First-principles data

Task: estimate the r²SCAN result for a (001) slab of CsSi(P2O7)F in P21, No. 4 (top layer O, then Cs).
Answer: occupied surface-state energy relative to the VBM 0.30 eV and isotropic part of the surface stress tensor (positive for tension) 0.3 N/m

Task: estimate the r²SCAN result for the (100) surface of K2SnCl4·H2O in Pnma (ending in 2 Cl over H, Sn, HO and 2 K).
Answer: occupied surface-state energy relative to the VBM 0.15 eV and isotropic part of the surface stress tensor (positive for tension) 0.2 N/m

Q: What does r²SCAN give for a (100) slab of calcium metagermanate perovskite in Pnma, No. 62 (top layer 2 O, then Ca)?
A: The occupied surface-state energy relative to the VBM is 0.48 eV and the isotropic part of the surface stress tensor (positive for tension) is 1.0 N/m.

Task: estimate the r²SCAN result for a (100) slab of magnesium sulphate in Pnma, No. 62 (top layer O, then S and 3 O).
Answer: occupied surface-state energy relative to the VBM 1.47 eV, empty surface state depth below EC 0.39 eV and isotropic part of the surface stress tensor (positive for tension) 0.3 N/m

Q: What does r²SCAN give for a (0001) slab of gadolinium iridium oxide Gd6IrO12 in R-3, No. 148 (top layer 3 O, then 3 O and 3 Gd)?
A: The occupied surface-state energy relative to the VBM is 0.33 eV and the isotropic part of the surface stress tensor (positive for tension) is 1.8 N/m.

Q: What does r²SCAN give for a (001) slab of gadolinium orthoaluminate in Imma, No. 74 (top layer half a plane of O, then O)?
A: The occupied surface-state energy relative to the VBM is 0.40 eV, the empty surface state depth below EC is 0.24 eV and the isotropic part of the surface stress tensor (positive for tension) is 3.3 N/m.

Q: What does r2SCAN+U give for the (10-2) surface of CaWF5 in C2/c (ending in F over CaWF3)?
A: The occupied surface-state energy relative to the VBM is 0.11 eV, the empty surface state depth below EC is 0.66 eV and the isotropic part of the surface stress tensor (positive for tension) is 0.5 N/m.

Task: estimate the r2SCAN+rVV10 result for a (30-1) slab of lanthanum yttrium selenide LaY3Se6 in P21/m, No. 11 (top layer Se, then 2 Se).
Answer: occupied surface-state energy relative to the VBM 0.37 eV, empty surface state depth below EC 0.22 eV and isotropic part of the surface stress tensor (positive for tension) 1.1 N/m

Task: estimate the r²SCAN result for a (001) slab of zinc gold fluoride ZnAu2F8 in P21/c, No. 14 (top layer F, then F and Au).
Answer: occupied surface-state energy relative to the VBM 0.28 eV and isotropic part of the surface stress tensor (positive for tension) -0.4 N/m

Task: estimate the r2SCAN+U result for the (10-1) surface of Sr2NiUO6 in P21/c (ending in half a plane of O over half a plane of O and O).
Answer: occupied surface-state energy relative to the VBM 0.24 eV and isotropic part of the surface stress tensor (positive for tension) 0.0 N/m

Q: What does r²SCAN give for a (010) slab of aluminium tetraoxycarbide in Cmc21, No. 36 (top layer O (out of CO), then C (out of CO) and 2 Al)?
A: The occupied surface-state energy relative to the VBM is 2.02 eV, the empty surface state depth below EC is 0.12 eV and the isotropic part of the surface stress tensor (positive for tension) is -0.8 N/m.

Q: What does r²SCAN give for a (110) slab of calcium hafnium oxide Ca2HfO4 in Pbam, No. 55 (top layer Ca, then O)?
A: The occupied surface-state energy relative to the VBM is 0.13 eV, the empty surface state depth below EC is 1.56 eV and the isotropic part of the surface stress tensor (positive for tension) is -0.4 N/m.

Q: What does r²SCAN give for a (010) slab of Cs2KRh(CN)6 in P21/c, No. 14 (top layer N, then CN and C)?
A: The occupied surface-state energy relative to the VBM is 0.53 eV and the isotropic part of the surface stress tensor (positive for tension) is -0.1 N/m.

Task: estimate the r²SCAN result for a (110) slab of magnesium ruthenium oxide Mg2RuO4 in P4122, No. 91 (top layer half a plane of Mg, then Mg2Ru2O6).
Answer: occupied surface-state energy relative to the VBM 0.15 eV and isotropic part of the surface stress tensor (positive for tension) 0.5 N/m

Task: estimate the r2SCAN+U result for a (010) slab of double perovskite Ca2CoWO6 (top layer O, then O).
Answer: occupied surface-state energy relative to the VBM 0.18 eV and isotropic part of the surface stress tensor (positive for tension) 0.3 N/m

Task: estimate the r²SCAN result for a (112) slab of CuAu-ordered GaAlN2 (top layer GaAlN2, then GaAlN2).
Answer: occupied surface-state energy relative to the VBM 0.33 eV, empty surface state depth below EC 0.39 eV and isotropic part of the surface stress tensor (positive for tension) -0.8 N/m

Task: estimate the r²SCAN result for the (10-14) surface of rhombohedral LaAlO3 in R-3c (ending in O over LaAlO).
Answer: occupied surface-state energy relative to the VBM 0.28 eV and isotropic part of the surface stress tensor (positive for tension) 1.5 N/m

Task: estimate the r2SCAN+rVV10 result for a (105) slab of Ba5TeSe4 in Immm, No. 71 (top layer Ba5TeSe4, then Ba5TeSe4).
Answer: occupied surface-state energy relative to the VBM 0.10 eV and isotropic part of the surface stress tensor (positive for tension) 0.6 N/m

Task: estimate the r²SCAN result for a (111) slab of CsC2O2 in C2/m, No. 12 (top layer O, then C).
Answer: occupied surface-state energy relative to the VBM 0.10 eV and isotropic part of the surface stress tensor (positive for tension) 0.0 N/m

Task: estimate the r²SCAN result for a (110) slab of pyrochlore dysprosium stannate (top layer half a plane of O, then half a plane of DySn, half a plane of O and DySnO3) (remark: 4f levels left out).
Answer: occupied surface-state energy relative to the VBM 0.32 eV, empty surface state depth below EC 0.66 eV and isotropic part of the surface stress tensor (positive for tension) 2.0 N/m

Q: What does r²SCAN give for a (001) slab of Ag(AsF6)F in Pnma, No. 62 (top layer 2 F, then F, As (out of AsF2), F, 2 F (out of AsF2) and F) (remark: The electron affinity lies outside the usual range, so it may be wrong)?
A: The occupied surface-state energy relative to the VBM is 0.34 eV and the isotropic part of the surface stress tensor (positive for tension) is 0.1 N/m.

Task: estimate the r2SCAN+U result for a (011) slab of cobalt(II) chromate in Cmcm, No. 63 (top layer 4 O, then Cr).
Answer: occupied surface-state energy relative to the VBM 0.12 eV and isotropic part of the surface stress tensor (positive for tension) 0.4 N/m

Q: What does r²SCAN give for the (102) surface of EuBi2O4I in P4/mmm (ending in O over O and EuBi2I)?
A: The occupied surface-state energy relative to the VBM is 0.56 eV and the isotropic part of the surface stress tensor (positive for tension) is 0.6 N/m.

Q: What does r2SCAN+U give for a (001) slab of CaCoP2O7 in P-1, No. 2 (top layer O, then O and CaP)?
A: The occupied surface-state energy relative to the VBM is 0.44 eV and the isotropic part of the surface stress tensor (positive for tension) is 0.8 N/m.